DFT results

formula & symmetry & functional & shear modulus [GPa] & Young's modulus [GPa] \\
\hline
NbV2O7 & #205 & DFT (r2SCAN) & 36 & 95 \\
Sc3Zn2Al & #65 & r²SCAN+rVV10 & 47 & 119 \\
Ca7Sb3N2 & #139 & DFT-PBEsol & 33 & 82 \\
Ta2B & #140 & DFT (r2SCAN) & 193 & 465 \\
HoCu2In & #225 & r²SCAN+rVV10 & 49 & 128 \\
Mg(ClO4)2 & P21/c & r²SCAN+rVV10 & 24 & 60 \\
Mn5Ge3 & #193 & DFT (r2SCAN) & 61 & 153 \\
GaSCl & #29 & r²SCAN+rVV10 & 15 & 37 \\
Rb3CuTe2 & #167 & r²SCAN+rVV10 & 3 & 9 \\
Sc2GeO2 & I4/mmm & r²SCAN+rVV10 & 29 & 79 \\
LaGaTe2 & #11 & r²SCAN+rVV10 & 33 & 81 \\
ZrTiW4 & #216 & DFT (r2SCAN) & 94 & 247 \\
palmierite-type Sr3V2O8 & - & r²SCAN+rVV10 & 42 & 110 \\
Na2Pd3Sn5 & #36 & DFT (r2SCAN) & 20 & 54 \\
Ra4Al2O7 & #14 & DFT (r2SCAN) & 29 & 75 \\
LuWO4 & #2 & r²SCAN+U+rVV10 & 66 & 174 \\